First-principles data

Crystal	Space group	System	Method	Remark	Result
3R-molybdenum(IV) sulfide	-	+3% uniaxial strain parallel to [0001]	r²SCAN+rVV10	-	energy relative to the unstrained cell 1.518 meV/atom; uniaxial stress, positive in tension 1.050 GPa
hcp Fe	P63/mmc	+0.75% biaxial strain in the (11-20) plane	EAM (force field)	-	energy relative to the unstrained cell 0.263 meV/atom; mean in-plane stress, positive in tension 0.457 GPa
4H-germanium	-	-2.4% uniaxial strain parallel to [11-20]	SG4	-	energy relative to the unstrained cell 5.281 meV/atom; uniaxial stress, positive in tension -3.147 GPa
rhombohedral Cd3Zn4Se7	R3m, #160	biaxially strained by +1% in the (0001) plane	Stillinger-Weber (force field)	-	energy relative to the unstrained cell 2.025 meV/atom; mean in-plane stress, positive in tension 1.298 GPa
SiC	Imm2	+3% biaxial strain in the (001) plane, other dimensions held	PBEsol	-	energy relative to the unstrained cell 31.93 meV/atom; mean in-plane stress, positive in tension 14.25 GPa
tetragonal MgCdGe2As4	I-4, #82	uniaxial strain ∥ [100]: +2%, transverse dimensions constant	r²SCAN	-	energy relative to the unstrained cell 2.818 meV/atom; uniaxial stress, positive in tension 1.796 GPa
wurtzite ZnS	P63mc	-1.2% uniaxial strain along [11-20]	PET-MAD-S 1.6 (machine-learned potential)	-	energy relative to the unstrained cell 0.842 meV/atom; uniaxial stress, positive in tension -1.139 GPa
ruthenium metal	-	-2% uniaxial strain parallel to [1-100]	GFN1-xTB (tight binding)	-	energy relative to the unstrained cell 6.777 meV/atom; uniaxial stress, positive in tension -8.161 GPa
TaCoGe	P4/nmm	+1.5% uniaxial strain along [001]	SevenNet-l3i5 (machine-learned potential)	-	energy relative to the unstrained cell 1.612 meV/atom; uniaxial stress, positive in tension 2.449 GPa
monoclinic Zn3Al	C2/m, #12	+2% (010) biaxial strain, out-of-plane dimension fixed	HISS	doubtful	energy relative to the unstrained cell 6.824 meV/atom
zinc-blende GaN	F-43m	+3% uniaxial strain along [111], other dimensions held	r²SCAN	-	energy relative to the unstrained cell 12.57 meV/atom; uniaxial stress, positive in tension 11.62 GPa
ZnGeN2	I-42d	-1% biaxial strain in the (001) plane	PBEsol	-	energy relative to the unstrained cell 1.924 meV/atom; mean in-plane stress, positive in tension -2.390 GPa
Ruddlesden-Popper barium orthostannate	-	+1.6% (001) biaxial strain, out-of-plane dimension fixed	rigid-ion Morse (force field)	-	energy relative to the unstrained cell 6.134 meV/atom; mean in-plane stress, positive in tension 3.584 GPa
monoclinic Cd2Hg2ZnSe5	Cm, #8	+1.5% (001) biaxial strain, out-of-plane dimension fixed	r²SCAN	-	energy relative to the unstrained cell 4.376 meV/atom; mean in-plane stress, positive in tension 1.632 GPa
tetragonal K2Li2SeTe	P4mm, #99	-1.2% uniaxial strain parallel to [110]	PET-OMat-S (machine-learned potential)	-	energy relative to the unstrained cell 0.492 meV/atom; uniaxial stress, positive in tension -0.472 GPa
tetragonal In4SbPBi2	I-4, #82	biaxially strained by +3% in the (001) plane	MACE-MPA-0 (machine-learned potential)	-	energy relative to the unstrained cell 7.553 meV/atom; mean in-plane stress, positive in tension 1.150 GPa